{"formula": "RuIn3", "sg": "P42/mnm", "xc": "PBEsol", "E_f [eV atom⁻¹]": -0.15}
{"formula": "Ti2Fe2RhPdAl2", "sg": "P-4m2", "xc": "HSE06", "theoretical VBM–CBM gap [eV]": 0.00}